crystal & symmetry & method & result \\
\hline
CaRhAsF & P4/nmm & r2SCAN+D3(BJ) & E$_{form}$ -2.16 eV atom⁻¹ \\
TaNi2 & Fmmm & PBEsol & D(E) averaged from about 0.4 eV below to about 0.4 eV above E$_{F}$ 0.483 states/eV per atom \\